Calculated properties

[HSE12] Zr4PdPtSi4 (C2/m): V/N = 16.8 Å³/atom
[TASK] Y₂O₂Te (yttrium oxytelluride) (I4/mmm), 10 GPa: theoretical band gap E_g = 2.29 eV
[r²SCAN] KBr₂ (C2/m), under biaxial strain of +4.5% in the (100) plane, other dimensions fixed (remark: without LO-TO splitting): highest phonon wavenumber at q = 0 (without LO–TO splitting) = 192 cm-1
[PET-MAD-S 1.6 (machine-learned potential)] NbTa₃As₄P₄ (P1): arithmetic mean of the Voigt and Reuss shear moduli = 85.62 GPa, polycrystalline Young's modulus (Hill) = 211.4 GPa, highest phonon frequency at q = 0 for the cell used in the calculation = 345.4 cm-1, alloy formation enthalpy from the C2/m parent compounds NbAsP and TaAsP = 0.582 meV per atom, Voigt-Reuss-Hill Poisson ratio ν_VRH = 0.234, longitudinal sound velocity v_l (polycrystalline) = 5.360 km s⁻¹
[PBEsol] PbMn₂ (P6₃/mmc): longitudinal sound velocity v_l (polycrystalline) = 3.495 km s⁻¹, polycrystalline shear wave velocity = 1.687 km s⁻¹, θ_D from the mean sound velocity = 222.5 K
[HSE12] MnLa₂O₄ (I4/mmm): V/N = 14.3 Å³/atom
[r2SCAN+SOC] W2N (Pmmn): electronic density of states near the Fermi level (within about 0.2 eV) = 0.322 states/eV per atom
[r²SCAN] AlN (aluminum nitride) (P6₃/mmc): D_calc = 4.045 g/cc, mean distance to the closest neighbouring atom = 2.035 Å, length of lattice vector a = 2.833 Å, length of lattice vector c = 4.841 Å, mean distance between the nitrogen site and the 6 closest atoms = 2.035 Å [observed: AlN (point group 6mm, P63mc): density = 3.26 g/cm³]